[DFT (r2SCAN)] HfNb2Zr3C3N3 in P31m, (10-10) surface, 9.5 Å film: electron work function = 3.55 eV
[vdW-DF] TaMoN2 in P-3m1, (10-10) surface, 5.0 Å film: electron work function = 4.39 eV
[DFT-PBE] rutile VO2(001) surface, 7.1 Å film: electron work function = 4.83 eV; vs experiment: VO2 (P21/c): work function 4.81 eV
[DFT-PBEsol] B2 AuZn(110) surface, 13.5 Å film: electron work function = 4.98 eV
[optB88-vdW] SbGaSe2Te in R3m, sheet, 2 layers (remark: doubtful): electron work function = 4.42 eV
[DFT-PBE] NiAg3 in Pm-3m, (111) surface, 4.5 Å film: electron work function = 4.74 eV
[DFT (LDA)] tetragonal Cu1 O2 Sn1 in #99, freestanding sheet, 3 layers (remark: doubtful): electron work function = 5.38 eV
[WC] Ti2CN in R-3m, (11-20) surface, 9.0 Å film: electron work function = 3.37 eV
[DFT-PBEsol] Te, thin (0001)-oriented layer, about 14 Å thick: electron work function = 4.67 eV
[DFT-PBEsol] tetragonal Ga2 Zr3(100) surface in #127, 10.9 Å film: electron work function = 3.75 eV
[DFT-PBE] TiMoSi2, (100) film, about 8 Å thick (on the ordered crystal's own axes), with Zr for the outermost Ti: electron work function = 3.81 eV
[DFT-PBE] hexagonal ReB2(10-10) surface in #194, 7.6 Å film: electron work function = 4.85 eV
[WC] C1 Ti1, thin (001)-oriented layer, about 9 Å thick, with Mo for the outermost Ti: electron work function = 3.88 eV
[DFT-PBE] hexagonal Co1 Cu1(11-20) surface in #187, 8.6 Å film: electron work function = 3.90 eV
[DFT-PBEsol] Ag1 Li2 Sn2, thin (001)-oriented layer, about 10 Å thick (on the ordered crystal's own axes): electron work function = 3.97 eV
[DFT (LDA)] Fe3MnPtNi in P4mm, (110) surface, 7.2 Å film (remark: doubtful): electron work function = 4.70 eV
[DFT (r2SCAN)] ZrN in P63/mmc, (10-10) surface, 11.0 Å film: electron work function = 3.60 eV; vs experiment: ZrN (Fm-3m): work function 3.9 eV
[DFT (LDA)] rhombohedral Bi2 Ge1 Te4 in #160, freestanding sheet, 2 layers (remark: doubtful): electron work function = 5.43 eV
[DFT-PBEsol] Au, (111) film, about 12 Å thick, with Pd for the outermost Au: electron work function = 5.33 eV
[DFT (LDA)] tetragonal Fe1 Mn1(101) surface in #123, 4.0 Å film (remark: doubtful): electron work function = 5.10 eV
[DFT-PBE] Cu3Au-type Pt3Mn(111) surface, 11.3 Å film: electron work function = 5.17 eV
[DFT-PBE] cubic Br1 Nb1 Se1(001) surface in #216, 15.5 Å film: electron work function = 4.43 eV
[DFT-PBE] rutile WO2 in P42/mnm, (100) surface, 12.5 Å film: electron work function = 5.88 eV; vs experiment: WO2 (P21/c): work function 4.95 eV
[optB88-vdW] HfZrN2 in P-6m2, (11-20) surface, 6.3 Å film: electron work function = 4.00 eV
[DFT (r2SCAN)] Fe3Al in Fm-3m, (110) surface, 6.0 Å film: electron work function = 4.77 eV
[PBEsol+D3(BJ)] ordered In0.5Ga0.5O, Cd-on-In substitution in a sheet, 11.1% Cd (remark: doubtful): electron work function = 5.33 eV
[DFT-PBE] orthorhombic ordered Hf0.5Ti0.5Si2(010) surface in #38, 3.6 Å film: electron work function = 4.67 eV
[DFT-PBEsol] HfZr in P-6m2, (11-20) surface, 6.3 Å film: electron work function = 3.20 eV
[DFT-PBE] tetragonal Ge1 Si1 W1(100) surface in #107, 8.1 Å film: electron work function = 4.77 eV
[DFT-PBE] cubic Ba1 Pt1 Si1(001) surface in #198, 6.6 Å film: electron work function = 3.10 eV
[DFT-PBE] Ti3Te4 in C2/m, (001) surface, 12.4 Å film: electron work function = 4.70 eV
[r²SCAN+rVV10] TiTaNbC3 in I4mm, (110) surface, 4.4 Å film: electron work function = 3.44 eV